Simulation summary

Within r2SCAN+rVV10, a C atom (in a molecule with no bond to the surface; bonded to 4 C) of intact adsorbed dicobalt hexacarbonyl tert-butylacetylene on hydroxylated α-Al2O3(0001), with 15.3 bridging OH per nm² (coverage 0.73 per nm²) is found to have a minimum bond distance r_min(C–C) of 1.50 Å, a longest C–C bond length of 1.54 Å and a vertical offset Δz from the highest non-H atom of the pre-adsorption surface of 4.2 Å.